Calculated properties

With PET-OMAD-S (machine-learned potential), we obtain for GaRu$_2$P [P2$_1$] a lowest optical phonon frequency at Γ (imaginary shown as negative) of 127.5 cm-1. Calculations on Cu at the Zn position (6-fold site) in Mn$_3$Zn$_2$O$_8$ [P6$_3$mc] (1 in every 4 substituted) with PBEsol yield a lattice constant a of 5.714 Å, a unit-cell edge length c of 9.193 Å, an average distance from the dopant site to its 6 nearest neighbors of 2.061 Å and a volumetric strain based on volume per atom of -0.771 %.